With PBE0@PBE, we obtain for a neutral Ga interstitial in GaAlN2 [P3m1] (36-atom cell) (remark: doubtful) a calculated largest energy gap near the Fermi level of 1.628 eV. Calculations on Se2S [#5] with DFT (LDA) yield a mean atomic volume of 22.0 Å^3/atom. With DFT-PBEsol, we obtain for Ru2Rh [#63] a length of lattice vector a of 8.077 Å, a b-axis lattice constant of 4.662 Å, a c-axis lattice parameter of 4.267 Å, a theoretical density of 12.61 g/cc, an average nearest-neighbor distance of 2.637 Å and a smallest interatomic separation of 2.634 Å. With DFT (LDA), we obtain for a Sb_Sn center (next to 4 Sn) in ordered Sn0.5Ge0.3Si0.2 [#8] (1 out of 15) (remark: doubtful) a DOS within ~0.4 eV of EF of 0.153 states/eV per atom. With DFT-PBEsol, we obtain for a F_O center (site 5 of 8) in ordered Hf0.25Ti0.75O2 [#6] (1 out of 16) (remark: doubtful: the moment doesn't fit the electron count, so bands are partly filled on this k-mesh) a total magnetic moment per cell of 0.767 μB and a largest local magnetic moment (spin contribution) of 0.246 μB. With DFT (LDA), we obtain for a V_O^× center (site 3 of 6) in MgCdZn4O6 [#156] (36-site supercell, all Δμ = 0 relative to the elemental phases) (remark: doubtful: it includes the strain energy of another functional's geometry) a defect formation enthalpy ΔHf of 4.43 eV. Calculations on a Se_W^× center in NbWSe2Te2 [#156] (24-site supercell, all Δμ = 0 relative to the elemental phases) with optB88-vdW (remark: doubtful: it includes the strain energy of another functional's geometry) yield a defect formation enthalpy ΔHf of 3.65 eV. With MACE-MPA-0 (machine-learned potential), we obtain for a free-standing 2D crystal of ZrVAs2Cl2 [#6] (layer number N = 1) (remark: doubtful: it includes the strain energy of another functional's geometry) a ΔHf of -0.80 eV per atom. Calculations on LaBiOSe2(1 0 0) surface [#129] (6.2 Å thick film) with PET-OMat-S (machine-learned potential) yield a surface formation energy of 0.57 J/m2. With rev-vdW-DF2, we obtain for a free-standing 2D crystal of δ-gallium monoselenide (layer number N = 1) a directionally averaged hole effective mass (harmonic mean) of 2.824 m₀. Calculations on NbPdSi [#62] with DFT-PBEsol yield a DOS within ~0.4 eV of EF of 0.568 states/eV per atom. Calculations on ordered Sn0.5Si0.25Ge0.25O2 [#71] with DFT-PBE (remark: doubtful: it includes the strain energy of another functional's geometry) yield a mixing enthalpy with respect to Cmmm SnSiO4 and Cmmm SnGeO4 of 3.494 meV atom⁻¹.